Calculated properties

We ran LAK ΔSCF on r²SCAN geometries on an In atom (with a share of the trapped electrons; neighbours O at 2.07, 2.17 and 2.43 Å; nearest metal Zn at 2.87 Å; 2.94 Å from the defect) at an O vacancy holding one H (charge -1; as H on metal; the missing O was bonded to 1 In, 1 Ga and 2 Zn; nearest metals Ga at 1.9 Å, Zn at 2.4 Å, Zn at 2.5 Å, In at 2.9 Å and Ga at 3.4 Å) in amorphous InGaZnO4 (cooled at 270 K/ps) (remark: not checked against measurements; a learned potential made the glass; it may ionize in a larger cell; metals trap two of the electrons, and in HSE06 such forms are almost never as stable as charge +1; without the cell's charged background, about 0.2 eV higher per unit of positive charge) and found that its indium 3d core-level binding energy minus its mean value in the film without defects is -0.66 eV.